crystal & space group & system & functional & remark & result & observed \\
\hline
wurtzite zinc oxide & P63mc, #186 & substitutional In impurity at the Zn site (In_{Zn}) & r2SCAN with HSE06 band edges & further charges may be stable & (0/1+) thermodynamic transition level below the conduction band edge 0.03 eV & ZnO (P63mc): defect level below the conduction band 63.2 meV (for In, donor, Zn site) \\
Li3TlTiS4 & P-43m & S vacancy & r2SCAN+rVV10 with HSE06 band edges & further charges may be stable & (1+/2+) thermodynamic transition level above the valence band edge 0.68 eV; (1+/2+) thermodynamic transition level below the conduction band edge 2.93 eV; (0/1+) thermodynamic transition level above the valence band edge 2.61 eV; (0/1+) thermodynamic transition level below the conduction band edge 0.99 eV & - \\